Computed values

InGaZnO₄ (amorphous), In atom (bonded to 5 O; 3.79 Å from the defect) at an O vacancy (charge +2; the missing O was bonded to 2 In, 1 Ga and 1 Zn; nearest metals In at 2.3 Å, In at 2.3 Å, Zn at 2.5 Å, Ga at 2.9 Å and Ga at 3.2 Å); r2SCAN meta-GGA (remark: such values missed their lab check, which had only other elements; a learned potential made the glass); ¹¹⁵In nuclear quadrupole coupling constant (C_Q) 271 MHz; EFG asymmetry parameter η 0.30